compound; space group; case; method; remark; result
hexagonal MnFeP; P-62m; neutral P vacancy (next to 3 Fe and 6 Mn), 27-atom cell, from the pure elements; vdW-DF-C09; doubtful: it includes the strain energy of another functional's geometry; defect formation energy 3.83 eV
Ga3NP2 (010) surface; Imm2; 16.4 Å film; mBEEF; doubtful: it includes the strain energy of another functional's geometry; surface energy 0.78 J/m2
Ta2Nb4CN5 (100) surface; C2/m; 16.9 Å film; DFT (PBEsol); -; density of states within about 0.2 eV of the Fermi level 0.322 states/eV per atom
Pt3TeSSe4; P3; neutral Te antisite on the Se site (site 2 of 2), 27-atom cell, from the pure elements; r2SCAN+rVV10; -; defect formation energy 0.09 eV
zirconium copper silicide Zr3Cu4Si4; C2/m; Hf replacing Zr (12-fold site), 1 in 9; WC; -; density of states within about 0.4 eV of the Fermi level 0.420 states/eV per atom
niobium tungsten molybdenum silicide Nb2WMoSi8; Cmm2; neutral vacant Si site (next to 4 Nb, 5 Si and 1 W), 36-atom cell; hybrid DFT (HSE06); -; density of states within about 0.4 eV of the Fermi level 0.277 states/eV per atom
nickel indium antimonide Ni9In2Sb; P4/mmm; neutral vacant Ni site (site 4 of 4), 48-atom cell; DFT (r2SCAN); -; "density of states within about 0.4 eV of the Fermi level 0.722 states/eV per atom; spin polarisation near the Fermi level -31.41 %; net spin moment of the cell 5.858 μB; largest spin moment on one atom 0.415 μB"
Nb3TeI7; P3m1; -; rVV10; -; volume 32.8 Å³/atom